Calculated properties

Q: What does PET-OMat-S (machine-learned potential) give for ZnPdSr (Pnma, #62)?
A: The energy of formation is -0.56 eV/atom.

Q: What does optPBE-vdW give for a Cr dopant on a Fe site (CrFe) in Co$_{5}$Fe (R32, #155) (site fraction 1/4) (remark: doubtful)?
A: The density of states within about 0.4 eV of the Fermi level is 1.149 states/eV per atom, the spin polarisation near the Fermi level is -39.80 %, the net spin moment of the cell is 34.13 μB and the largest spin moment on one atom is 2.475 μB.

Task: estimate the PBEsol result for the (010) surface of SnSi3CGe3 (Amm2) (16.5 Å film) (remark: doubtful: the cells may differ in a second way, such as a distortion that only some of them made, so their differences needn't come from the stated change).
Answer: surface energy 0.49 J/m2

Q: What does HSE06 give for a neutral Sc monovacancy (V(Sc)) in sodium yttrium scandium selenide (Na₂YScSe₄) (P2/m) (32 atoms/cell)?
A: The calculated widest gap near the Fermi level is 2.140 eV, the calculated gap between filled and empty levels is 0.000 eV and the largest spin moment on one atom is 0.289 μB.

Q: What does PBEsol give for the (1 1 0) facet of Zn$_{13}$Ni (C2/m, #12) (t$_{film}$ = 12.0 Å)?
A: The surface energy is 1.06 J/m2.

Task: estimate the r2SCAN result for a Zn dopant on a Ga site (ZnGa) in GaCd$_{2}$AgS$_{2}$Se$_{2}$ (Pm, #6) (site fraction 1/4).
Answer: lattice constant a 6.846 Å, lattice constant b 4.050 Å, lattice constant c 7.281 Å, mean distance from the doped site to its 4 nearest neighbours 2.475 Å and change in volume per atom -0.805 %

Task: estimate the optB88-vdW result for a neutral Sr vacancy (VSr) in Sr$_{4}$NaB$_{3}$N$_{6}$ (Im$\bar{3}$m, #229) (28-atom simulation cell) (remark: doubtful: the moment doesn't fit the electron count, so bands are partly filled on this k-mesh).
Answer: net spin moment of the cell 1.773 μB and largest spin moment on one atom 0.119 μB

Task: estimate the r2SCAN result for Ru$_{3}$V$_{5}$ (Cmmm, #65).
Answer: volume 13.3 Å³/atom

Q: What does rSCAN give for the (1 0 0) facet of arsenopyrite-type rhodium diphosphide (P2$_{1}$/c, #14) (t$_{film}$ = 15.8 Å) (remark: doubtful: it includes the strain energy of another functional's geometry)?
A: The surface energy is 1.15 J/m2.

Q: What does PBEsol give for a Sb dopant on a Mg site (SbMg) in Pb$_{3}$MgS$_{4}$ (C2/m, #12) (site fraction 1/6)?
A: The lattice constant a is 6.997 Å, the lattice constant b is 4.005 Å, the lattice constant c is 27.33 Å, the mean distance from the doped site to its 6 nearest neighbours is 2.776 Å and the change in volume per atom is 1.143 %.

Task: estimate the r2SCAN result for a neutral Te antisite on the Pb site (TePb) (site 2 of 3) in Pb$_{3}$MgSe$_{2}$Te$_{2}$ (R3m, #160) (32-atom simulation cell).
Answer: calculated widest gap near the Fermi level 0.501 eV and calculated gap between filled and empty levels 0.501 eV

Q: What does HISS give for Mg5Zn2In (Fmmm)?
A: The density of states within about 0.4 eV of the Fermi level is 0.332 states/eV per atom.

Task: estimate the HISS result for Ni$_{6}$CoFe (Fm$\bar{3}$m, #225).
Answer: net moment 1.14 μB/atom

Q: What does r2SCAN give for a Sn dopant on a Ti site (SnTi) in Ti$_{3}$N (R$\bar{3}$c, #167) (site fraction 1/24)?
A: The density of states within about 0.4 eV of the Fermi level is 0.698 states/eV per atom.

Task: estimate the PET-MAD-S 1.6+D3(BJ) (machine-learned potential) result for Zn$_{2}$HgMgTe$_{4}$ (I$\bar{4}$, #82).
Answer: elastic constant C44 24.49 GPa, Poisson's ratio (Hill average) 0.326, longitudinal speed of sound in a polycrystal 3.407 km/s, transverse speed of sound in a polycrystal 1.732 km/s and elastic Debye temperature 184.4 K

Q: What does PBEsol give for Ni$_{3}$Pd$_{2}$Co$_{2}$ (R3m, #160)?
A: The volume is 11.8 Å³/atom.

Q: What does r²SCAN+D3(BJ)-ATM give for Cu$_{3}$Au$_{2}$Pt (C2/m, #12)?
A: The density of states within about 0.4 eV of the Fermi level is 0.285 states/eV per atom.

Q: What does HSE06 give for PdPtSe2O6 (P-1)?
A: The calculated band gap is 2.61 eV.

Q: What does DSH give for Cu$_{2}$BaO$_{2}$ (I4$_{1}$/amd, #141)?
A: The calculated widest gap near the Fermi level is 3.505 eV and the calculated gap between filled and empty levels is 3.505 eV.

Q: What does SCAN+rVV10 give for the (0 0 1) facet of Cr$_{2}$W (I4/mmm, #139) (t$_{film}$ = 4.4 Å) (remark: doubtful: it includes the strain energy of another functional's geometry)?
A: The surface energy is 3.06 J/m2.

Task: estimate the HSE06 result for the (1 0 0) facet of Hg$_{2}$CdS$_{3}$ (I$\bar{4}$m2, #119) (t$_{film}$ = 8.3 Å).
Answer: electron affinity 4.46 eV

Q: What does r2SCAN give for AlGa$_{2}$P$_{2}$Sb (Fmmm, #69)?
A: The calculated band gap is 0.00 eV.

Q: What does PBEsol give for Ni$_{4}$NbP$_{2}$ (P4$_{2}$/mnm, #136)?
A: The density of states within about 0.4 eV of the Fermi level is 0.676 states/eV per atom, the shear modulus (Hill average) is 97.61 GPa, the Young's modulus (Hill average) is 257.6 GPa, the elastic constant C11 is 351.1 GPa, the elastic constant C12 is 164.5 GPa and the elastic constant C13 is 191.6 GPa.

Q: What does HSE06+D3(BJ) give for a neutral Cd-on-Mg antisite in MgCd2SnO4 (Amm2) (32-atom cell) (remark: doubtful: a label or description may not fit the structure that was computed)?
A: The calculated widest gap near the Fermi level is 1.265 eV.